Simulation summary

Compound  Space group  Case  Functional  Remark  Result
orthorhombic VTiSi₂  Cmmm, no. 65  uniaxial strain ε = +3% along [001]  MS2  doubtful  total energy per atom referenced to zero strain 6.801 meV atom⁻¹
Ge3Si3N8  Imm2  +1% biaxial strain in the (001) plane  r2SCAN  -  total energy per atom referenced to zero strain 2.816 meV atom⁻¹; mean biaxial stress (tension positive) 5.134 GPa
orthorhombic Ag₆GaBi  Pmm2, no. 25  -1.5% (001) biaxial strain  PBE  doubtful  total energy per atom referenced to zero strain 2.488 meV atom⁻¹
cubic CaF₂  Fm3̄m, no. 225  -1.2% (001) biaxial strain  PET-OMat-S+D3(BJ) (machine-learned potential)  -  total energy per atom referenced to zero strain 2.240 meV atom⁻¹; mean biaxial stress (tension positive) -2.219 GPa
AlGaO3  R3c  +2.4% biaxial strain in the (0001) plane  SevenNet-l3i5 (machine-learned potential)  -  total energy per atom referenced to zero strain 15.61 meV atom⁻¹; mean biaxial stress (tension positive) 10.78 GPa
SiC4  R3m  -1% biaxial strain in the (0001) plane  PBE  -  total energy per atom referenced to zero strain 3.756 meV atom⁻¹; mean biaxial stress (tension positive) -7.758 GPa
monoclinic InGaAl₂O₆  Cm, no. 8  +4.5% equibiaxial strain in (100), other strain components zero  MACE-MPA-0 (machine-learned potential)  -  total energy per atom referenced to zero strain 49.32 meV atom⁻¹; mean biaxial stress (tension positive) 14.01 GPa
Zn2SO  Cm  +4.5% shear strain between [001] and [100]  MACE-MPA-0 (machine-learned potential)  -  total energy per atom referenced to zero strain 2.854 meV atom⁻¹; τ 1.269 GPa